DFT (r2SCAN) predicts that MgScPt [Cmcm, No. 63] ((001) plane strained biaxially by -3%) (remark: without LO-TO splitting) has a highest zone-center phonon frequency of 366 cm-1.
DFT (r2SCAN) gives GaAlB₂Sb₄ [Pmm2, No. 25] ((001) plane strained biaxially by +2%) a longest distance from Sb to its first shell of neighbours of 2.623 Å and a strain normal to the (001) plane of -1.378 %.
CAM-B3LYP gives NaHS [P2₁/m, No. 11] (at the lattice parameters of NaHSe) a computed smallest direct gap of 6.799 eV.
hybrid DFT (HSE06) predicts that CsO2Cl [C2/c] (remark: without LO-TO splitting) has a highest zone-center phonon frequency of 901 cm-1.
PBEsol on HSE06 bands + SOC predicts that B₂NP [P4̄m2, No. 115] (uniaxial strain ε = +2% along [001]) (remark: doubtful) has an electron mobility at 300 K (mean over directions) of 695.0 cm²/(V s), an electron mobility at 300 K (along the stress) of 386.4 cm²/(V s), an electron mobility at 300 K (across the stress, on average) of 849.3 cm²/(V s), a hole mobility at 300 K (mean over directions) of 457.7 cm²/(V s), a hole mobility at 300 K (along the stress) of 440.3 cm²/(V s) and a hole mobility at 300 K (across the stress, on average) of 466.4 cm²/(V s).
hybrid DFT (HSE06) gives MgCd2ZnSe4 [Pm] (at 1 GPa) a computed smallest direct gap of 2.135 eV.
PBEsol on HSE06 bands + SOC predicts that ScInN2 [P3m1] (-1.5% uniaxial strain along [1-100]) has an electron mobility at 300 K (mean over directions) of 699.5 cm²/(V s), an electron mobility at 300 K (along the stress) of 855.0 cm²/(V s), an electron mobility at 300 K (across the stress, on average) of 621.8 cm²/(V s), a hole mobility at 300 K (mean over directions) of 27.76 cm²/(V s), a hole mobility at 300 K (along the stress) of 57.97 cm²/(V s) and a hole mobility at 300 K (across the stress, on average) of 12.65 cm²/(V s).
hybrid DFT (HSE06) predicts that AuFe₂Zn [P4/mmm, No. 123] has a formation energy of -0.10 eV/atom.